Within HSE, orthorhombic CaO3 [Aea2, No. 41] (+1.5% biaxial strain in (001), no Poisson relaxation) is found to have a calculated band gap of 4.6 eV.
Within GGA-PBEsol, cubic monocalcium gallate [Fd-3m, No. 227] is found to have a hole effective mass (harmonic mean over directions) of 3.445 m_e, a G_VRH of 40.83 GPa, a Hill-averaged Young's modulus of 112.7 GPa, an elastic stiffness coefficient c11 of 178.6 GPa, an elastic stiffness coefficient c12 of 146.8 GPa and an elastic stiffness coefficient c44 of 75.25 GPa.